DFT results

r2SCAN+rVV10 run on Ge(111), each top Ge atom capped by one H, after adsorption of 4.8 H nm⁻², 1.25 nm² cell (remark: a rebuilt layer, which a real surface needn't reach; from a provisional projection) finished: bond-averaged H-Ge ICOHP for added H atoms with Ge coordination number 1 = -6.06 eV, average covalent bond order ICOBI between H and Ge for newly added H bonded to 1 Ge = 0.94